- Bi1 Nb4 Se1 (P4mm, tetragonal): r²SCAN modulus of elasticity in shear 26.5 GPa, modulus of elasticity in tension 68.6 GPa
- wolframite-type nickel tungstate: r²SCAN+U modulus of elasticity in shear 75 GPa, modulus of elasticity in tension 196 GPa
- Ba1 Bi6 Rb1 (Fm-3m, cubic): r²SCAN+rVV10 modulus of elasticity in shear 17 GPa, modulus of elasticity in tension 44 GPa
- B1 Rh1 Sc1 (Pmma, orthorhombic): r²SCAN modulus of elasticity in shear 100 GPa, modulus of elasticity in tension 253 GPa